Calculated properties

According to r2SCAN+rVV10, BaCaNi2Ru2Ge4 in C222, #21 has an E_form of -0.50 eV/atom. At the r²SCAN level, NbW2Mo9 in Immm (+0.75% biaxial strain in the (010) plane) shows a frequency of the lowest Γ-point optical mode (negative values denote imaginary frequencies) of 137.3 cm^-1.